[r²SCAN] barium scandium sulfide (Ba3Sc2S6) (I4/mmm): E_form = -2.37 eV atom⁻¹
[PBEsol] cadmium tantalum niobium nitride (Cd4TaNbN6) (C2): E_form = -0.24 eV atom⁻¹